Computed values

Calculations on C substituting for N (site 3 of 5) in HfZrTi3N5 [R3m] (5% C) with r2SCAN yield a density of states within about 0.4 eV of the Fermi level of 0.360 states/eV per atom.
With SG4, we obtain for BaSr₂Mg₂In₂ [No. 166] (remark: doubtful: it includes the strain energy of another functional's geometry) an energy of formation of -0.25 eV/atom.
Calculations on Nb₃WMo₂(001) [No. 74] (6.8 Å slab) with r2SCAN+SOC yield a work function of 4.67 eV.
Calculations on the (100) surface of KLiMgO2 [C2/m] (9.3 Å film) with r2SCAN yield an electron affinity of 1.28 eV.